At the optB88-vdW level, TaWN(10-10) (space group P31m) (13.5 Å thick) shows a work function φ of 4.45 eV.
According to r2SCAN meta-GGA, Sc$_6$Zr$_2$Ag(10-10) (space group P-62m) (7.3 Å thick) has a work function φ of 3.71 eV.
At the DFT (PBEsol) level, InAlSb$_2$(100) (space group P-4m2) (6.7 Å thick) (remark: doubtful) shows a work function φ of 4.70 eV.
At the r2SCAN meta-GGA level, BaCaF$_2$(11-20) (space group R-3m) (10.9 Å thick) shows a work function φ of 2.08 eV.